DFT results

crystal	system	functional	closest nonbonded contact between adsorbate O and surface Pd [Å]	largest C-O bond length change upon adsorption [Å]
CO2 adsorbed on bare Pd(111)	coverage 0.95 per nm², intact	r2SCAN+rVV10	2.96	0.002